BaSr3O4 (space group Cmmm), Pb substituting for Ba, 1 in 4
functional: DD-r2SCANH
calculated largest gap near E<sub>F</sub>: 4.721 eV
calculated HOMO-LUMO energy gap ΔE<sub>HL</sub>: 4.721 eV

M-type GdTaO<sub>4</sub> (space group C2/c, #15), Pb replacing Ta (PbTa), 1 in 4
functional: HSEsol
calculated largest gap near E<sub>F</sub>: 3.569 eV
calculated HOMO-LUMO energy gap ΔE<sub>HL</sub>: 0.162 eV
total spin magnetic moment of the cell: 27 μB
max. atomic spin moment m<sub>s</sub>: 6.939 μB